Within HSE06, a neutral As vacancy (next to 2 Ga and 2 In) in In2Ga2AlAs5 (I-4m2) (30-atom cell) is found to have a computed widest gap near the Fermi level of 0.803 eV and a computed gap between filled and empty levels of 0.000 eV.
Within PBEsol+U, a (110)-oriented surface of L21 GdCu$_{2}$In (9.3 Å thick film) (remark: doubtful: it includes the strain energy of another functional's geometry) is found to have a surface energy of 1.32 J/m2.
Within PET-MAD-S 1.6 (machine-learned potential), the (100) surface of MoRu6 (C2/m) (8.4 Å film) is found to have a surface energy of 3.08 J/m2.
Within PBEsol, CaLa$_{2}$CBi (No. 123) is found to have a density of states within about 0.4 eV of the Fermi level of 0.557 states/eV per atom.
Within r2SCAN, WCr$_{3}$Al$_{2}$C$_{2}$ (No. 156) is found to have a volume of 11.5 Å³/atom.
Zn$_{3}$SSe$_{2}$ (No. 9) was studied in r2SCAN, where its mean electron mass equals 0.15 m_e.
Within HSE03, a (110)-oriented surface of ScAgZn$_{2}$ (No. 216) (6.8 Å thick film) (remark: doubtful: it includes the strain energy of another functional's geometry) is found to have a surface energy of 1.14 J/m2.
A (110)-oriented surface of Ir$_{2}$AuZn$_{3}$ (No. 123) (8.7 Å thick film) was studied in r2SCAN, where its density of states within about 0.2 eV of the Fermi level equals 0.433 states/eV per atom.
The (110) surface of Mg2Sc2Cu (I4/mmm) (4.6 Å film) was studied in r2SCAN, where its surface energy equals 1.11 J/m2.
Within PBEsol, a P-on-S substitution (site 1 of 7) in In$_{8}$SeS$_{7}$ (No. 6) (1/14 substitution) (remark: doubtful: it relaxed to a cell whose proportions differ from the given one's by over 8%) is found to have a substitution energy of 1.91 eV.
Within r2SCAN, KLiZnO$_{2}$ (No. 12) is found to have a lattice constant a of 10.76 Å, a lattice constant b of 3.331 Å and a lattice constant c of 8.196 Å.
A (101)-oriented surface of MnNi$_{2}$ (No. 141) (10.4 Å thick film) was studied in r2SCAN+rVV10, where its work function equals 4.24 eV.